Calculated properties

crystal	space group	case	functional	remark	result
β-Ga2O3	C2/m	pair made of carbon at the oxygen position and lithium at the gallium position, charge +2, at a 6-fold site of Ga, 3-fold site of O and a 4-fold site of O, C1 symmetry, local vibrational mode: the 2nd highest of 3, mainly a stretch of O-C	r²SCAN	the structure may be metastable in r2SCAN	fraction of the mode's kinetic energy localized on the defect's C atom 0.59; mode kinetic energy fraction on O at 1.30 Å from the defect's C 0.30; mode kinetic energy fraction on O at 1.28 Å from the defect's C 0.10
reaction Pt(CH3)(Cp)* → Pt(Cp)* + CH3* on Pt(111)	-	-	harmonic transition-state theory on RPBE//rev-vdW-DF2	an adsorbate's ring lies on the surface, and has nearly left its metal	log10 of the forward rate constant in s⁻¹ at 200 °C 4.8; log10 of the forward rate constant in s⁻¹ at 300 °C 6.2; log10 of the forward rate constant in s⁻¹ at 400 °C 7.2
reaction Ni(EtCp)2(g) + 37 O3(g) → Ni(s) + 14 CO2(g) + 37 O2(g) + 9 H2O(g)	-	-	ωB97M(2) with measured sublimation enthalpies	the same calculation in ωB97M-V missed its lab check	reaction enthalpy ΔH at T = 298 K -148.17 eV
GaP	-	osmium at the gallium position, charge 0, spin 1/2, about C3v symmetry, nucleus: Ga with 4 P at 2.36 to 2.37 Å, 3.93 Å from the atom with the most spin, mean of 3 alike	DD-PBE0 on HSE06 geometries	-	spin-up minus spin-down electron count in the atom's Voronoi cell 0.036 electrons
Al-N bond breaking by H2O in the water-solvated Al(NH2)2(NH3)-NHAl(NH2)2(NH3) cluster model of AlN	-	hydrolysis pathway, in pure water, 3 extra water molecules treated explicitly	ωB97M-V/SMD//B3LYP-D4	this method missed its lab check; includes the metal's uptake of water; the metal may hold too few waters; forms with a further bridge, which can be much lower, were left out	ΔG of the reactant complex vs. separated reactants (25 °C) -205.2 kJ/mol; Gibbs energy of activation Δ‡G from separated reactants (aluminum–nitrogen bond cleavage, T = 25 °C) -172.1 kJ/mol; free energy of the product complex with respect to the isolated reactants at 25 °C -220.4 kJ/mol
the reaction SiH3N(CH3)2* → N(CH3)2* + SiH3* on Co/Si-terminated CoSi(100) precovered with 8.5 Cl per nm²	-	1.17 nm² cell	harmonic transition-state theory on optB88-vdW//rev-vdW-DF2	the same calculation in rev-vdW-DF2 missed its lab check on clean surfaces' barriers; the surface itself rearranges; the layer rearranges into a higher form than its reference, and a lower one may exist; a lower path, on which other bonds change too, may exist; only an estimate, as no saddle converged; may be too fast, as any rise to the separated fragments isn't counted	log10 of the forward rate constant in s⁻¹ at 200 °C -33.2; log10 of the forward rate constant in s⁻¹ at 300 °C -25.8; log10 of the forward rate constant in s⁻¹ at 400 °C -20.6; base-10 logarithm of the reaction probability per incident gas molecule at 300 °C, if not blocked by the layer -37.6
AlSb (F-43m) with a substitutional carbon concentration of 1.1×10²¹ cm⁻³ (6.25% of the antimony sublattice)	-	neutral dopants in a periodic supercell, lattice constants fixed at the undoped r2SCAN+rVV10 values, without SOC	HSE06 on r²SCAN geometries	not checked against measurements	energy shift of the top of the valence band on doping, with the cores of the host atoms lined up 0.130 eV; VBM spectral weight 91 %; proportion of the VBM wavefunction residing on C 1.6 %; CBM shift upon doping, with host-core alignment -0.020 eV; spectral weight PKm(k) of the conduction band edge state 84 %; C contribution to the conduction band minimum 4.0 %
RuO4 adsorbed on θ-TaN(0001), with a full layer of NH in the places of the next N	-	coverage 1.12 per nm², intact	vdW-DF2	an idealized termination; a bond of the surface opens	minimum O-Ta distance between adsorbate O and surface Ta 1.96 Å
O vacancy near the interface of ZrO2/SiO2 on Si(001)	-	depth 3.7 Å into a-ZrO2 from the second SiO2–ZrO2 interface (interface 3), bonded to 3 Zr	HISS	one site in one model; a lower structure may be missing; the same calculation in HSE06 missed its lab check	effective correlation energy U_eff at charge state +1 0.05 eV
O interstitial in amorphous InGaZnO4 (cooling rate 270 K/ps)	-	at a site where it sits at charge 0 as a peroxide ion, one O bonded to In at 2.15 and 2.21 Å and Zn at 2.36 Å, the other O to Zn at 1.99 and 2.12 Å	HSE06 (relaxed in HSE06)	a learned potential made the glass; not checked against measurements, and a related check on crystals missed; one site in one model; a lower form of another sort isn't counted	effective correlation energy U -0.97 eV
α-Al2O3	R-3c	nickel at an interstitial site, charge +1, spin 1/2, about Ci symmetry, nucleus: Al with 6 O at 1.84 to 1.99 Å, 3.68 Å from the atom with the most spin, mean of 2 alike	HSE	-	spin-up minus spin-down electron count in the atom's Voronoi cell 0.002 electrons; Np↑ − Np↓ in the atom's PAW sphere 0.001 electrons
gas-phase ion-pair formation e⁻ + GeF(hmds) → Ge(hmds)⁺ + F⁻ + e⁻	-	hmds: bis(trimethylsilyl)amido	ωB97M-V//ωB97X-D3(BJ)	not checked against measurements	0 K thermochemical limit for the reaction 7.87 eV